Simulation summary

transition-state theory on r2SCAN+rVV10 run on one adsorbed tantalum atom at a step with a triangular microfacet (B type) on the (111) surface of copper (remark: this method missed its lab check on barriers; the adatom is metastable, as it's lower once it enters or rearranges the surface; functionals disagree on its spin; the prefactor is assumed, and may be tenfold off; only a scale, as the barrier is under 3 kT) finished: rate per path of descending the step by exchange (25 °C) = 1.9e+11 s⁻¹, rate per path of descending the step by exchange (100 °C) = 2.9e+11 s⁻¹, rate per path of descending the step by exchange (250 °C) = 4.7e+11 s⁻¹, rate per path of descending the step by exchange (400 °C) = 6.1e+11 s⁻¹